Computed values

r2SCAN run on a-Si40N40O20, F_i center, mean across sites (remark: the same calculation in HSE06 failed its lab check in oxides; a learned potential made the glass) finished: (-1/0) level relative to the valence band maximum = 0.43 eV
HSE06 run on glassy O0.5714In0.1429Ga0.1429Zn0.1429, platinum at an interstitial site, arithmetic mean over sites (remark: this method failed its lab check; a learned potential made the glass; often metastable) finished: (+1/+2) level relative to the valence band maximum = 2.65 eV, (+1/+2) level's depth below the conduction band minimum = 0.04 eV
HSE06 run on a-O60La40, B_i center, mean across sites (remark: this method failed its lab check; a learned potential made the glass) finished: (+1/+3) level relative to the valence band maximum = 3.90 eV, (+1/+3) level's depth below the conduction band minimum = 0.86 eV
HSE06 run on amorphous Si4O5N2, Pt on Si's site, mean over sites (remark: this method failed its lab check in oxides; a learned potential made the glass; HSE06 spreads holes too much in silica) finished: (0/+1) level relative to the valence band maximum = 0.26 eV, (0/+1) level's depth below the conduction band minimum = 5.20 eV, (-1/0) level relative to the valence band maximum = 1.80 eV, (-1/0) level's depth below the conduction band minimum = 3.65 eV, (-2/-1) level relative to the valence band maximum = 3.32 eV, (-2/-1) level's depth below the conduction band minimum = 2.14 eV
HSE06 run on a-Al50N50, P_Al center, mean across sites (remark: this method failed its lab check in oxides; a learned potential made the glass; the carrier often lies away from the defect) finished: (-1/0) level relative to the valence band maximum = 3.04 eV, (-1/0) level's depth below the conduction band minimum = 0.48 eV
HSE06 run on amorphous ZrO2, Au on Zr's site, mean over sites (remark: this method failed its lab check; a learned potential made the glass) finished: (-3/-1) level relative to the valence band maximum = 2.76 eV, (-3/-1) level's depth below the conduction band minimum = 2.45 eV
r2SCAN run on a-O66.67Si33.33, Cd_Si center, mean across sites (remark: the same calculation in HSE06 failed its lab check; a learned potential made the glass) finished: (-1/0) level relative to the valence band maximum = 2.32 eV, (-2/-1) level relative to the valence band maximum = 3.19 eV
r2SCAN run on amorphous Hf2Si2O5N2, electrons trapped by the film itself, mean over sites (remark: the same calculation in HSE06 failed its lab check in oxides; a learned potential made the glass) finished: (-1/0) level relative to the valence band maximum = 3.12 eV, (-2/-1) level relative to the valence band maximum = 3.56 eV, (-2/0) level relative to the valence band maximum = 3.34 eV
r2SCAN run on a-O60Al40, Hf_Al center, mean across sites (remark: the same calculation in HSE06 failed its lab check; a learned potential made the glass) finished: (0/+1) level relative to the valence band maximum = 4.11 eV, (-1/0) level relative to the valence band maximum = 4.00 eV, (-1/+1) level relative to the valence band maximum = 4.05 eV
r2SCAN run on amorphous HfO2, interstitial Cu, mean over sites (remark: the same calculation in HSE06 failed its lab check; a learned potential made the glass) finished: (+2/+3) level relative to the valence band maximum = 0.20 eV, (+1/+2) level relative to the valence band maximum = 1.30 eV, (0/+1) level relative to the valence band maximum = 3.97 eV, (-1/0) level relative to the valence band maximum = 3.23 eV, (-1/+1) level relative to the valence band maximum = 3.60 eV
HSE06 run on a-O62.5Al25Hf12.5, W_Hf center, mean across sites (remark: this method failed its lab check; a learned potential made the glass) finished: (+1/+2) level relative to the valence band maximum = 2.58 eV, (+1/+2) level's depth below the conduction band minimum = 3.15 eV, (0/+1) level relative to the valence band maximum = 3.52 eV, (0/+1) level's depth below the conduction band minimum = 2.21 eV, (-1/0) level relative to the valence band maximum = 4.63 eV, (-1/0) level's depth below the conduction band minimum = 1.10 eV
HSE06 run on a-O71.43Ta28.57, N_O center, mean across sites (remark: this method failed its lab check; a learned potential made the glass) finished: (0/+1) level relative to the valence band maximum = 2.44 eV, (0/+1) level's depth below the conduction band minimum = 2.45 eV, (-1/0) level relative to the valence band maximum = 1.95 eV, (-1/0) level's depth below the conduction band minimum = 2.93 eV, (-1/+1) level relative to the valence band maximum = 2.20 eV, (-1/+1) level's depth below the conduction band minimum = 2.69 eV
HSE06 run on a-Si0.4286N0.5714, Cl_i center, mean across sites (remark: this method failed its lab check in oxides; a learned potential made the glass) finished: (0/+1) level relative to the valence band maximum = 1.42 eV, (0/+1) level's depth below the conduction band minimum = 2.79 eV, (-1/0) level relative to the valence band maximum = 0.99 eV, (-1/0) level's depth below the conduction band minimum = 3.22 eV, (-1/+1) level relative to the valence band maximum = 1.20 eV, (-1/+1) level's depth below the conduction band minimum = 3.01 eV
HSE06 run on a-O60La20Al20, B_Al center, mean across sites (remark: this method failed its lab check; a learned potential made the glass) finished: (0/+1) level relative to the valence band maximum = 0.68 eV, (0/+1) level's depth below the conduction band minimum = 4.58 eV
HSE06 run on amorphous Y2O3, Mo on Y's site, mean over sites (remark: this method failed its lab check; a learned potential made the glass) finished: (-1/0) level relative to the valence band maximum = 4.33 eV, (-1/0) level's depth below the conduction band minimum = 0.86 eV
r2SCAN run on a-O60Ga40, S_O center, mean across sites (remark: the same calculation in HSE06 failed its lab check; a learned potential made the glass; only 1 of 6 sites gave a value) finished: (-1/0) level relative to the valence band maximum = 3.08 eV